Computed values

Task: estimate the transition-state theory on rev-vdW-DF2//r2SCAN+rVV10 result for the reaction C4H11OSi* → CH2* + C3H9OSi* at a full inhibitor layer of methoxytrimethylsilane (bound by SiMe3(OMe) → SiC4H11O* + ½ H2; 2.5 per nm²) on bare ruthenium(0001) (A = 1.57 nm² per cell) (remark: r2SCAN+rVV10 missed its lab check on layers' densities and losses; an unconfirmed saddle; some of the layer's molecules broke further as it was packed; with estimated vibrations).
Answer: Arrhenius activation energy of the forward reaction (250 °C) 0.22 eV, log10 of the rate constant of the forward reaction in s⁻¹ (250 °C) 11.4 and log10 of the forward rate per site in s⁻¹, ignoring the reverse reaction (250 °C) 11.4

Q: What does transition-state theory on optB88-vdW//r2SCAN+rVV10 give for the reaction 2 PC8H18O3* → PC8H18O2* + PC8H17O3* + HO* at a full inhibitor layer of octylphosphonic acid (bound by OctPO3H2 → PC8H18O3* + ½ H2; 5.4 per nm²) on bare copper(111) (A = 1.48 nm² per cell) (remark: r2SCAN+rVV10 missed its lab check on layers' densities and losses; a lower path may exist; other bonds change too; with estimated vibrations)?
A: The Arrhenius activation energy of the forward reaction (250 °C) is 2.65 eV, the log10 of the rate constant of the forward reaction in s⁻¹ (250 °C) is -12.2 and the log10 of the forward rate per site in s⁻¹, ignoring the reverse reaction (250 °C) is -12.2.

Q: What does transition-state theory on HSE06-D3(BJ)//r2SCAN+rVV10 give for the reaction C5H10F3OSi* + H* → C5H11F3OSi at a full inhibitor layer of (dimethylamino)dimethyl(3,3,3-trifluoropropyl)silane (bound by SiMe2(C2H4CF3)(NMe2) + H* → SiC5H10F3* + C2H7N; 1.7 per nm²) on a-HfO2 slab with 6.7 surface OH per nm² (A = 1.19 nm² per cell) (remark: r2SCAN+rVV10 missed its lab check on layers' densities and losses; one patch of a glass that a learned potential made)?
A: The Arrhenius activation energy of the forward reaction (250 °C) is 0.69 eV, the log10 of the rate constant of the forward reaction in s⁻¹ (250 °C) is 6.1, the Arrhenius activation energy of desorption of the gaseous product (250 °C) is 1.51 eV and the log10 of the rate constant of desorption of the gaseous product in s⁻¹ (250 °C) is 4.9.

Task: estimate the transition-state theory on r2SCAN+rVV10 result for the reaction C12H28NSi* → CH3* + C11H25NSi* at a full inhibitor layer of (dimethylamino)dimethyl(octyl)silane (bound by SiMe2(nOct)(NMe2) → SiC12H28N* + ½ H2; 1.1 per nm²) on bare TiN(100) (1.78 nm² cell) (remark: this method missed its lab check on layers' densities and losses; a higher saddle may lie on the way; the saddle may be that of another motion; with estimated vibrations).
Answer: Arrhenius activation energy of the forward reaction (250 °C) 1.89 eV, log10 of the prefactor of the forward reaction in s⁻¹ (250 °C) 13.0, log10 of the rate constant of the forward reaction in s⁻¹ (250 °C) -5.2 and log10 of the forward rate per site in s⁻¹, ignoring the reverse reaction (250 °C) -5.2

Task: estimate the transition-state theory on r2SCAN+rVV10 result for the reaction C4H9S* → C4H8 + S* + H* at a full inhibitor layer of butanethiol (bound by BuSH + OH* → C4H9S* + H2O; 3.8 per nm²) on disordered RuO2/Ru(0001) with 3.8 OH nm⁻², a stand-in for ruthenium's native oxide (A = 1.57 nm² per cell) (remark: this method missed its lab check on layers' densities and losses; its electronic state is in doubt; one patch of a glass that a learned potential made).
Answer: Arrhenius activation energy of the forward reaction (250 °C) 1.45 eV, log10 of the prefactor of the forward reaction in s⁻¹ (250 °C) 13.3, log10 of the rate constant of the forward reaction in s⁻¹ (250 °C) -0.7 and log10 of the reverse rate constant in s⁻¹ (250 °C) 6.7

Task: estimate the transition-state theory on r2SCAN+rVV10 result for the reaction C4H9S* → C4H9* + S* at a full inhibitor layer of butanethiol (bound by BuSH → C4H9S* + H*; 3.6 per nm²) on unpassivated (111)-oriented CoSi2 with a terminal Si-Co-Si trilayer (A = 1.10 nm² per cell) (remark: this method missed its lab check on layers' densities and losses; with estimated vibrations).
Answer: Arrhenius activation energy of the forward reaction (250 °C) 1.56 eV, log10 of the prefactor of the forward reaction in s⁻¹ (250 °C) 13.6 and log10 of the rate constant of the forward reaction in s⁻¹ (250 °C) -1.4

Q: What does transition-state theory on optB88-vdW//r2SCAN+rVV10 give for the reaction C6H13F3NSi* → C3H4F3* + C3H9NSi* at a full inhibitor layer of (dimethylamino)dimethyl(3,3,3-trifluoropropyl)silane (bound by SiMe2(C2H4CF3)(NMe2) → SiC6H13NF3* + CH3*; 1.3 per nm²) on bare tungsten(110) (A = 1.48 nm² per cell) (remark: r2SCAN+rVV10 missed its lab check on layers' densities and losses; with estimated vibrations)?
A: The Arrhenius activation energy of the forward reaction (250 °C) is 0.69 eV, the log10 of the rate constant of the forward reaction in s⁻¹ (250 °C) is 6.6 and the log10 of the forward rate per site in s⁻¹, ignoring the reverse reaction (250 °C) is 6.6.

Q: What does transition-state theory on r2SCAN+rVV10 give for the reaction C4H10O3P* → C4H9O3P + H* at a full inhibitor layer of butylphosphonic acid (bound by BuPO3H2 → PC4H10O3* + ½ H2; 4.8 per nm²) on bare platinum(111) (A = 1.67 nm² per cell) (remark: this method missed its lab check on layers' densities and losses; the reference surface relaxed to a lower form)?
A: The Arrhenius activation energy of the forward reaction (250 °C) is 0.73 eV, the log10 of the prefactor of the forward reaction in s⁻¹ (250 °C) is 13.2, the log10 of the rate constant of the forward reaction in s⁻¹ (250 °C) is 6.2 and the log10 of the reverse rate constant in s⁻¹ (250 °C) is 10.2.

Task: estimate the transition-state theory on rev-vdW-DF2//r2SCAN+rVV10 result for the reaction C5H14NSi* → CH2* + C4H12NSi* at a full inhibitor layer of (dimethylamino)trimethylsilane (bound by SiMe3(NMe2) → SiC5H14N* + ½ H2; 2.0 per nm²) on bare molybdenum(110) (A = 1.54 nm² per cell) (remark: r2SCAN+rVV10 missed its lab check on layers' densities and losses; with estimated vibrations).
Answer: Arrhenius activation energy of the forward reaction (250 °C) 0.23 eV, log10 of the rate constant of the forward reaction in s⁻¹ (250 °C) 10.3 and log10 of the forward rate per site in s⁻¹, ignoring the reverse reaction (250 °C) 10.3

Q: What does transition-state theory on rev-vdW-DF2//r2SCAN+rVV10 give for the reaction C4H7O* → C3H7* + CO* at a full inhibitor layer of butanal (bound by butanal → C4H7O* + ½ H2; 6.1 per nm²) on bare cobalt(0001) (A = 1.47 nm² per cell) (remark: r2SCAN+rVV10 missed its lab check on layers' densities and losses; with estimated vibrations)?
A: The Arrhenius activation energy of the forward reaction (250 °C) is 1.09 eV, the log10 of the rate constant of the forward reaction in s⁻¹ (250 °C) is 3.0 and the log10 of the forward rate per site in s⁻¹, ignoring the reverse reaction (250 °C) is 3.0.

Q: What does transition-state theory on rev-vdW-DF2//r2SCAN+rVV10 give for the reaction C7H5O2* + H* → PhCOOH at a full inhibitor layer of benzoic acid (bound by PhCOOH + OH* → C7H5O2* + H2O; 4.5 per nm²) on amorphous Al2O3 with 7.2 OH per nm² (1.11 nm² cell) (remark: r2SCAN+rVV10 missed its lab check on layers' densities and losses; one patch of a glass that a learned potential made; the saddle may be that of another motion; the slab has a lower form)?
A: The Arrhenius activation energy of the forward reaction (250 °C) is 1.22 eV, the log10 of the rate constant of the forward reaction in s⁻¹ (250 °C) is 1.7 and the log10 of the reverse rate constant in s⁻¹ (250 °C) is 11.5.

Task: estimate the transition-state theory on optB88-vdW//r2SCAN+rVV10 result for the reaction C8H18O3P* + H* → C8H18 + HO3P* at a full inhibitor layer of octylphosphonic acid (bound by OctPO3H2 + NH2* → PC8H18O3* + NH3; 4.3 per nm²) on amorphous Si3N4 with surface densities of 4.3 NH2 and 4.3 NH per nm² (A = 1.16 nm² per cell) (remark: r2SCAN+rVV10 missed its lab check on layers' densities and losses; its edge-sharing tetrahedra may be unusually reactive; one patch of a glass that a learned potential made; the slab has a lower form).
Answer: Arrhenius activation energy of the forward reaction (250 °C) 2.65 eV and log10 of the rate constant of the forward reaction in s⁻¹ (250 °C) -11.9

Q: What does transition-state theory on optB88-vdW//r2SCAN+rVV10 give for the reaction C4H9S* → C4H8 + SH* at a full inhibitor layer of butanethiol (bound by BuSH → C4H9S* + H*; 2.5 per nm²) on TiC(100) (clean surface) (A = 1.21 nm² per cell) (remark: r2SCAN+rVV10 missed its lab check on layers' densities and losses)?
A: The Arrhenius activation energy of the forward reaction (250 °C) is 1.19 eV and the log10 of the rate constant of the forward reaction in s⁻¹ (250 °C) is 3.1.

Q: What does transition-state theory on HSE06-D3(BJ)//r2SCAN+rVV10 give for the reaction C4H9S* → C4H8 + SH* at a full inhibitor layer of butanethiol (bound by BuSH + OH* → C4H9S* + H2O; 5.5 per nm²) on hydroxyl-covered wurtzite ZnO(0001) (bridging OH coverage 5.6 nm⁻²) (A = 1.44 nm² per cell) (remark: r2SCAN+rVV10 missed its lab check on layers' densities and losses; the polar slab has an unscreened field)?
A: The Arrhenius activation energy of the forward reaction (250 °C) is 2.79 eV, the log10 of the rate constant of the forward reaction in s⁻¹ (250 °C) is -12.8 and the log10 of the reverse rate constant in s⁻¹ (250 °C) is -5.9.

Q: What does transition-state theory on rev-vdW-DF2//r2SCAN+rVV10 give for the reaction C4H12NSi* → CH3* + C3H9NSi* at a full inhibitor layer of bis(dimethylamino)dimethylsilane (bound by SiMe2(NMe2)2 → SiC4H12N* + C2H6N*; 1.3 per nm²) on bare (001) face of TiSi2 in the C54 structure (Strukturbericht notation) (A = 1.57 nm² per cell) (remark: r2SCAN+rVV10 missed its lab check on layers' densities and losses; the slab has a lower form; with estimated vibrations)?
A: The Arrhenius activation energy of the forward reaction (250 °C) is 0.94 eV, the log10 of the rate constant of the forward reaction in s⁻¹ (250 °C) is 3.8 and the log10 of the forward rate per site in s⁻¹, ignoring the reverse reaction (250 °C) is 3.8.

Task: estimate the transition-state theory on optB88-vdW//r2SCAN+rVV10 result for the reaction C4H10O3P* + H* → BuPO3H2 at a full inhibitor layer of butylphosphonic acid (bound by BuPO3H2 + OH* → PC4H10O3* + H2O; 1.4 per nm²) on amorphous WO3 slab with a surface OH density of 4.1 per nm², modeling the native oxide on tungsten (A = 1.46 nm² per cell) (remark: r2SCAN+rVV10 missed its lab check on layers' densities and losses; one patch of a glass that a learned potential made; the reference surface relaxed to a lower form).
Answer: Arrhenius activation energy of the forward reaction (250 °C) 0.08 eV, log10 of the rate constant of the forward reaction in s⁻¹ (250 °C) 12.1, Arrhenius activation energy of desorption of the gaseous product (250 °C) 2.49 eV and log10 of the rate constant of desorption of the gaseous product in s⁻¹ (250 °C) -2.8